Calculated properties

[r2SCAN] amorphous InGaZnO4 of low density (5.24 g/cm³), O atom (neighbours Ga at 1.83 Å (which has 4 O), Ga at 1.86 Å (3 O), In at 2.22 Å (6 O); 3.11 Å from the defect) at an O vacancy (charge +1; the missing O was bonded to 2 In and 1 Ga; nearest metals In at 2.4 Å, In at 2.5 Å, Ga at 3.1 Å, Ga at 3.1 Å and In at 3.5 Å) (remark: a learned potential made the glass; this form is never the stable one in HSE06): net s spin on the atom (in its PAW sphere) = 0.006 electrons, net p spin on the atom (in its PAW sphere) = 0.056 electrons